Calculated properties

formula  method  energy from the start [eV]
Si: the Si(001) surface with 1 Cl and 2 H added, structure afbcf9  Ours   (PBEsol)  -5.91